## hydroxylated α-cristobalite SiO2(101) (4.9 OH/nm², single silanols), etch step (*O)3Ti(OH) + HF(g) → (*O)3TiF + H2O(g) (HF replacing OH; Ti in place of the reacting Si atom), 1.63 nm² cell
RPBE//r²SCAN+rVV10 results
remark: r2SCAN+rVV10 missed its lab check on barriers; a higher saddle may lie on the way; the saddle covers only a later part of the step
E_act (measured from the beginning of the reaction pathway): 0.01 eV
E(TS) − E(separated reactants): -0.62 eV
overall reaction barrier, taken as the greatest climb from any state to a later one on the energy profile including desorption: 0.36 eV